HSE06 gives TiTa₄Re₅ in #123 a volume of 16 Å³/atom.
r2SCAN+D3(BJ) gives NOCl (Tilden's reagent) in #62 (at 2 GPa) a volume of 16 Å³/atom.
MACE-MPA-0 (machine-learned potential) predicts that ZrNbGe₂ in #187 (at 5 GPa) has a volume of 18 Å³/atom.
HSE06 predicts that BaSn₂O₃ in #15 (at 1 GPa) has a volume of 21 Å³/atom.